First-principles data

With PBEsol (partly with r²SCAN force constants) + T-matrix, we obtain for a Mo atom occupying a Si lattice site in 4H-SiC (4H, Si(k) site, neutral charge state, 2 unpaired electrons) (remark: not checked against measurements; leaves out scattering by the defect's spin or reorientation; from a small supercell, whose images affect the defect strongly) a phonon frequency at the scattering resonance of 3.2 THz.